DFT results

## YNb2Al4 (I4/mmm, no. 139), Ta-on-Nb substitution (Ta_Nb), 1/8 substitution
HSE06 results
substitution energy E_sub: 0.17 eV